Simulation summary

With r2SCAN+SOC, we obtain for orthorhombic Ta2Ru5Rh (Amm2, no. 38) (remark: doubtful: it includes the strain energy of another functional's geometry) an excess enthalpy over a mechanical mixture of P63/mmc TaRh3 and P63/mmc TaRu3 of -2.933 meV atom⁻¹.